Computed values

zincblende Ge₀.₅Si₀.₅, manganese on the germanium site, ordered structure, neutral charge state, 3 unpaired electrons by r2SCAN (remark: rough, as its electronic state depends on the k-points) -> shortest Mn–Si interatomic distance 2.39 Å, spring constant for stretching between manganese and the closest silicon atom 7.6 eV/Å², distance from Mn to each of its 2nd to 4th closest Si neighbours 2.42 Å, k_stretch(Mn–Si) for the 2nd–4th closest Si atoms to Mn 5.9 eV/Å²
4H-SiC (space group P63mc), interstitial Mn, 4H polytype, charge +1 by HSE06 -> Mn–Si distance to the 3 nearest Si neighbors 2.09 Å, spring constant along the Mn–Si axis for each of the 3 nearest Si atoms 14.1 eV/Å², Mn–C distance to the 3 nearest C neighbors 2.15 Å, spring constant along the Mn–C axis for each of the 3 nearest C atoms 8.2 eV/Å², distance from Mn to each of its 4th through 6th closest C neighbors 2.21 Å, Mn–C stretching force constant for the 4th to 6th nearest C atoms 5.2 eV/Å²
diamond cubic Si (space group Fd3̄m), substitutional manganese atom, uncharged, 3 unpaired e⁻ by r2SCAN (remark: rough, as its electronic state depends on the k-points) -> shortest Mn–Si interatomic distance 2.39 Å, distance from Mn to each of its 2nd to 4th closest Si neighbours 2.42 Å